Computed values

PBEsol run on ordered In0.875Al0.125N in P3m1, neutral oxygen interstitial, pure-element reservoirs, 48-atom supercell finished: E_form = -1.05 eV
LDA run on Ge2 Sb2 Se1 Te4 in Cm, substitutional lead impurity at the antimony site (next to 2 Se and 4 Te), substituted fraction x = 1/8 finished: calculated energy gap between occupied and unoccupied states = 0.000 eV
HSE06 run on Cd2 O4 Sn1 in C2/m, (1 0 0) slab, d_slab = 10.0 Å finished: mean nearest-neighbour distance = 2.071 Å, vertical distance between the film's topmost and bottommost nuclei = 7.702 Å, minimum nearest-neighbour distance = 1.994 Å
r²SCAN+D3(BJ)-ATM run on CdZn2STe2 in I-4m2, (100) surface, 4.2 Å film finished: ionization potential = 5.26 eV
MACE-MPA-0 (machine-learned potential) run on ordered GaP0.125As0.875 in R3, substitutional aluminum impurity at the gallium site (site 2 of 4), substituted fraction x = 1/16 finished: ΔE_sub = -0.25 eV
r2SCAN run on Co1 Mn3 Si2 V2 in R3m, substitutional nickel impurity at the cobalt site, substituted fraction x = 1/4 finished: ΔE_sub = 0.48 eV
PBEsol+DMFT run on Co2 Ir1 Rh1 in I-4m2 finished: largest screened d-shell local moment in the paramagnetic phase = 0.529 Bohr magnetons, maximum instantaneous local moment of a d shell = 1.579 Bohr magnetons
WC run on C1 N2 Ta2 W1 in P3m1, neutral antisite tantalum on the tungsten sublattice, pure-element reservoirs, 24-atom supercell (remark: doubtful: it includes the strain energy of another functional's geometry) finished: E_form = -0.95 eV
HSE06 run on Ca1 La1 Rh2 Sn4 in P-1 finished: calculated E_gap = 0.00 eV
HSEsol run on Bi2 Ti1 Zr6 in P-62m finished: elastic constant C33 = 125.1 GPa, elastic constant C44 = 73.86 GPa, Poisson's ratio from the Hill-averaged bulk and shear moduli = 0.292
PBEsol+D3(BJ) run on ordered BiSbS1.5Te1.5 in Pm, two-dimensional (2D) nanosheet, layer count 2 finished: electron band mass = 0.12 m0
PBEsol run on Ba5 O14 V5 in P-3m1, substitutional molybdenum impurity at the vanadium site (site 2 of 3), substituted fraction x = 1/5 (remark: doubtful) finished: ΔE_sub = 2.02 eV
v2-sregTM run on Al1 Ta2 in I4_1/amd, (0 0 1) slab, d_slab = 19.4 Å finished: N(E) within ~0.2 eV of E_F = 0.541 states/eV per atom
HISS run on Mg2 Pt3 Ta1 in P4/mmm finished: calculated E_gap = 0.00 eV
PBEsol run on Nb2GaC in R3m finished: N(E) within ~0.4 eV of E_F = 0.361 states/eV per atom
TASK run on chalcopyrite CuAlSe2, substitutional indium impurity at the copper site, 25% In doping (remark: doubtful) finished: calculated largest E_g near the Fermi energy = 0.569 eV [lab value: undoped CuAlSe2 (chalcopyrite, I-42d): band gap = 2.7 eV (298 K)]
TPSSh run on ordered W0.75Mo0.25S1.5Se0.5 in P-6m2, neutral tungsten-site vacancy (next to 3 S and 3 Se), 36-atom host supercell (remark: doubtful) finished: calculated energy gap between occupied and unoccupied states = 0.000 eV, net μ_spin per cell = 0.500 Bohr magnetons, largest local magnetic moment (spin contribution) = 0.112 Bohr magnetons
r²SCAN+D3(BJ) run on Ga3 Pd2 Sc6 Sn1 in I4mm finished: calculated E_gap = 0.00 eV
PBEsol run on Pd1 Pt1 Sc1 Zr1, slab cut parallel to the (110) plane, film thickness ~9 Å finished: N(E) within ~0.2 eV of E_F = 0.953 states/eV per atom
optB88-vdW run on Hg1 Mg2 S3 in Fdd2 finished: calculated E_gap = 1.66 eV
HSEsol run on B1 S18 Zn17 in R3m (remark: doubtful) finished: largest local magnetic moment (spin contribution) = 0.029 Bohr magnetons
r2SCAN run on Ca1 Fe1 Ru1 Si2 in I-4m2, neutral ruthenium-site vacancy, 25-atom host supercell (remark: doubtful: the cells may be in different spin or electronic states, so their differences needn't come from the stated change) finished: N(E) within ~0.4 eV of E_F = 0.583 states/eV per atom
r2SCAN run on C2 P1 Si1 Zr4 in P-6m2 finished: E_form = -1.07 eV/atom
r2SCAN run on Be1 Te2 Zn1 in Pna2_1, (0 1 0) slab, d_slab = 4.1 Å finished: ionization potential = 6.02 eV
PBEsol+DMFT run on Cr1 P1 Ta1 in P-62m finished: largest screened d-shell local moment in the paramagnetic phase = 0.366 Bohr magnetons, maximum instantaneous local moment of a d shell = 1.918 Bohr magnetons, QP mass enhancement = 1.324
SevenNet-l3i5 (machine-learned potential) run on Ba2Mg6Sn3 in P-62m finished: E_form = -0.38 eV/atom
r²SCAN+D3(BJ) run on ordered Hf0.5Zr0.5S0.5Se1.5 in P2/m finished: calculated largest E_g near the Fermi energy = 0.592 eV, calculated energy gap between occupied and unoccupied states = 0.592 eV
rev-vdW-DF2 run on Al1 Ca1 Mg1 Pt2 in I-4m2, (1 0 0) slab, d_slab = 10.2 Å (remark: doubtful) finished: N(E) within ~0.2 eV of E_F = 0.400 states/eV per atom
r²SCAN+SOC run on Pd1 Ru3 Si3 Zr2 in Amm2, neutral silicon-site vacancy (next to 1 Pd, 6 Ru and 2 Zr), 36-atom host supercell finished: N(E) within ~0.4 eV of E_F = 0.520 states/eV per atom
r²SCAN+rVV10 run on SrCaY4S8 in R3m, neutral Sr-on-Y antisite (6-fold site), 28-atom cell finished: calculated largest E_g near the Fermi energy = 2.798 eV, calculated energy gap between occupied and unoccupied states = 0.000 eV
GLLB-SC run on S6 Sn2 Zr1 in P-31m finished: calculated E_gap = 1.81 eV
HSE03 run on O2 V1 in I4/m, (1 0 0) slab, d_slab = 15.0 Å (remark: doubtful: it includes the strain energy of another functional's geometry) finished: specific surface energy = 0.46 J m⁻²